Within DFT (LDA), polar orthorhombic (Pca21) Hf0.5Zr0.5O2 with Mg on 3.12% of the cation sites and compensating vacancies on 1.56% of the O sites ((111) film at -3% biaxial strain, one quasi-random Zr16Hf15MgO63 cell, single domain, axis 1 the long one and 3 along the polarization as counted from fluorite) (remark: not checked against measurements) is found to have a piezoelectric stress constant e33 of -2.52 C m⁻², a piezoelectric stress constant e31 of -0.66 C m⁻², a piezoelectric stress constant e32 of -1.84 C m⁻², a piezoelectric stress constant e15 of -0.07 C m⁻² and a piezoelectric stress constant e24 of 0.84 C m⁻².
polar orthorhombic (Pca21) ZrO2 with S on 6.25% of the anion sites (stress-free, Zr32O60S4 cell, single domain, axis 1 the long one and 3 along the polarization as counted from fluorite) was studied in r²SCAN+rVV10 (remark: not checked against measurements), where its piezoelectric stress constant e33 equals -1.74 C m⁻², its piezoelectric stress constant e31 equals -1.35 C m⁻², its piezoelectric stress constant e32 equals -2.29 C m⁻², its piezoelectric stress constant e15 equals -0.31 C m⁻² and its piezoelectric stress constant e24 equals 0.51 C m⁻².
Within DFT-PBEsol, wurtzite-type AlN with zinc substituted on 16.7% and hafnium on 16.7% of the cation sites (stress-free, one quasi-random Al32Zn8Hf8N48 cell, single domain) (remark: not checked against measurements) is found to have a piezoelectric stress constant e33 of 2.22 C m⁻², a piezoelectric stress constant e31 of -0.68 C m⁻², a piezoelectric stress constant e15 of -0.32 C m⁻² and a clamped-film piezoelectric coefficient e$_{31}$,f of -1.79 C m⁻².
Within DFT (LDA), Hf$_{0.5}$Zr$_{0.5}$O$_{2}$ in the polar orthorhombic Pca2_1 structure with Al replacing 6.25% and Gd replacing 6.25% of the cations, charge-balanced by vacancies on 3.12% of the O sites (stress-free, one quasi-random Hf14Zr14Al2Gd2O62 cell, single domain, axis 1 the long one and 3 along the polarization as counted from fluorite) (remark: not checked against measurements; functionals disagree widely) is found to have a piezoelectric stress constant e33 of -3.12 C m⁻².
Within DFT-r2SCAN, strontium-doped wurtzite ZnO (4.17% of cation sites) (stress-free, one quasi-random Zn46Sr2O48 cell, single domain) (remark: not checked against measurements) is found to have a piezoelectric stress constant e33 of 1.29 C m⁻², a piezoelectric stress constant e31 of -0.62 C m⁻², a piezoelectric stress constant e15 of -0.50 C m⁻² and a clamped-film piezoelectric coefficient e$_{31}$,f of -1.31 C m⁻².
Within DFT-HSE06, Ti-substituted Pca2₁ HfO$_{2}$, 3.12% of cation sites (stress-free, one quasi-random Hf31TiO64 cell, single domain, axis 1 the long one and 3 along the polarization as counted from fluorite) (remark: not checked against measurements) is found to have a piezoelectric stress constant e33 of -1.53 C m⁻², a piezoelectric stress constant e31 of -2.43 C m⁻², a piezoelectric stress constant e32 of -1.70 C m⁻², a piezoelectric stress constant e15 of -0.45 C m⁻² and a piezoelectric stress constant e24 of 0.49 C m⁻².
ZrO$_{2}$, polar orthorhombic Pca21 structure, O sublattice 4.69% vacant with no charge compensation (stress-free, Zr32O61 cell, single domain, axis 1 the long one and 3 along the polarization as counted from fluorite) was studied in r²SCAN+rVV10 (remark: not checked against measurements), where its piezoelectric stress constant e33 equals -2.24 C m⁻², its piezoelectric stress constant e31 equals -1.41 C m⁻², its piezoelectric stress constant e32 equals -1.81 C m⁻², its piezoelectric stress constant e15 equals -0.22 C m⁻² and its piezoelectric stress constant e24 equals 0.69 C m⁻².
Within DFT (LDA), polar orthorhombic (Pca21) Hf0.5Zr0.5O2 with Y on 3.12% of the cation sites, Sc on 3.12% of the cation sites and compensating vacancies on 1.56% of the O sites (stress-free, one quasi-random Hf15Zr15YScO63 cell, single domain, axis 1 the long one and 3 along the polarization as counted from fluorite) (remark: not checked against measurements) is found to have a piezoelectric stress constant e33 of -1.46 C m⁻², a piezoelectric stress constant e31 of -0.95 C m⁻², a piezoelectric stress constant e32 of -1.36 C m⁻², a piezoelectric stress constant e15 of -0.12 C m⁻² and a piezoelectric stress constant e24 of 0.74 C m⁻².
wurtzite-type ZnO with lithium substituted on 8.33% and gallium on 8.33% of the cation sites (stress-free, one quasi-random Zn40Li4Ga4O48 cell, single domain) was studied in DFT-r2SCAN (remark: not checked against measurements), where its piezoelectric stress constant e33 equals 1.23 C m⁻², its piezoelectric stress constant e31 equals -0.64 C m⁻², its piezoelectric stress constant e15 equals -0.47 C m⁻² and its clamped-film piezoelectric coefficient e$_{31}$,f equals -1.27 C m⁻².
Within DFT-r2SCAN, Gd,F-codoped polar orthorhombic Hf$_{0.5}$Zr$_{0.5}$O$_{2}$ (Pca2₁) with Gd on 3.12% of cation sites and F on 1.56% of anion sites (stress-free, one quasi-random Zr16Hf15GdO63F cell, single domain, axis 1 the long one and 3 along the polarization as counted from fluorite) (remark: not checked against measurements) is found to have a piezoelectric stress constant e33 of -1.38 C m⁻², a piezoelectric stress constant e31 of -1.86 C m⁻², a piezoelectric stress constant e32 of -1.65 C m⁻², a piezoelectric stress constant e15 of -0.30 C m⁻² and a piezoelectric stress constant e24 of 0.68 C m⁻².
Within DFT-HSE06, Nd-doped polar orthorhombic HfO$_{2}$ (Pca2₁) with Nd on 18.8% of cation sites and charge-compensating vacancies on 4.69% of O sites (stress-free, one quasi-random Hf26Nd6O61 cell, single domain, axis 1 the long one and 3 along the polarization as counted from fluorite) (remark: not checked against measurements; the polar phase is strongly distorted) is found to have a piezoelectric stress constant e33 of -0.73 C m⁻², a piezoelectric stress constant e31 of -1.10 C m⁻², a piezoelectric stress constant e32 of -0.64 C m⁻², a piezoelectric stress constant e15 of 0.06 C m⁻² and a piezoelectric stress constant e24 of 0.33 C m⁻².
Within DFT-PBEsol, Ti-substituted Pca2₁ HfO$_{2}$, 6.25% of cation sites ((111) film at +1% biaxial strain, one quasi-random Hf30Ti2O64 cell, single domain, axis 1 the long one and 3 along the polarization as counted from fluorite) (remark: not checked against measurements) is found to have a piezoelectric stress constant e33 of -1.76 C m⁻², a piezoelectric stress constant e31 of -2.96 C m⁻², a piezoelectric stress constant e32 of -2.04 C m⁻², a piezoelectric stress constant e15 of -0.54 C m⁻² and a piezoelectric stress constant e24 of 0.58 C m⁻².
Within r²SCAN+rVV10, Ni-doped polar orthorhombic ZrO$_{2}$ (Pca2₁) with Ni on 9.38% of cation sites and charge-compensating vacancies on 4.69% of O sites (stress-free, one quasi-random Zr29Ni3O61 cell, single domain, axis 1 the long one and 3 along the polarization as counted from fluorite) (remark: not checked against measurements) is found to have a piezoelectric stress constant e33 of -0.67 C m⁻², a piezoelectric stress constant e31 of 0.39 C m⁻², a piezoelectric stress constant e32 of -1.39 C m⁻², a piezoelectric stress constant e15 of 0.22 C m⁻² and a piezoelectric stress constant e24 of 0.89 C m⁻².
Within DFT-r2SCAN, Ba-doped polar orthorhombic Hf$_{0.5}$Zr$_{0.5}$O$_{2}$ (Pca2₁) with Ba on 3.12% of cation sites and charge-compensating vacancies on 1.56% of O sites ((111) film at -1% biaxial strain, one quasi-random Zr16Hf15BaO63 cell, single domain, axis 1 the long one and 3 along the polarization as counted from fluorite) (remark: not checked against measurements) is found to have a piezoelectric stress constant e33 of -1.54 C m⁻², a piezoelectric stress constant e31 of -1.59 C m⁻², a piezoelectric stress constant e32 of -1.83 C m⁻², a piezoelectric stress constant e15 of -0.25 C m⁻² and a piezoelectric stress constant e24 of 0.63 C m⁻².
Sr-doped polar orthorhombic Hf$_{0.75}$Zr$_{0.25}$O$_{2}$ (Pca2₁) with Sr on 3.12% of cation sites and charge-compensating vacancies on 1.56% of O sites (stress-free, one quasi-random Hf23Zr8SrO63 cell, single domain, axis 1 the long one and 3 along the polarization as counted from fluorite) was studied in DFT-HSE06 (remark: not checked against measurements), where its piezoelectric stress constant e33 equals -1.28 C m⁻², its piezoelectric stress constant e31 equals -1.74 C m⁻², its piezoelectric stress constant e32 equals -1.56 C m⁻², its piezoelectric stress constant e15 equals -0.31 C m⁻² and its piezoelectric stress constant e24 equals 0.49 C m⁻².
Within DFT-PBEsol, wurtzite ZnO with Mg on 16.7% of the cation sites ((0001) film at +3% biaxial strain, one quasi-random Zn40Mg8O48 cell, single domain) (remark: not checked against measurements) is found to have a piezoelectric stress constant e33 of 1.88 C m⁻², a piezoelectric stress constant e31 of -0.43 C m⁻², a piezoelectric stress constant e15 of -0.36 C m⁻² and a clamped-film piezoelectric coefficient e$_{31}$,f of -1.75 C m⁻².